Calculated properties

We ran r²SCAN+rVV10 on a neutral As atom on N's site in clean GaN(11-20) (1.14 nm² cell) and found that its average bond length between As in the outermost atomic layer and its host neighbors is 2.41 Å, its average As–host bond length for As in the second atomic layer is 2.29 Å, its average As–host bond length for As in the third atomic layer is 2.28 Å, its fourth-layer mean As–host bond length is 2.26 Å and its mean As-host bond length, fifth atomic layer is 2.25 Å.